First-principles data

bare Ru(0001) surface, reaction PC4H11O3* + PC4H10O3* → P2C8H19O5* + H2O* at a full inhibitor layer of butylphosphonic acid (bound by BuPO3H2 → PC4H10O3* + ½ H2; 5.7 per nm²), 1.57 nm² cell by r2SCAN+rVV10 (remark: other bonds change too) → Bader atomic charge of the Ru atom taking part in the reaction, at the transition state 0.20 e, Bader atomic charge of the P atom taking part in the reaction, at the transition state 3.39 e, Bader atomic charge of the O atom taking part in the reaction, at the transition state -1.26 e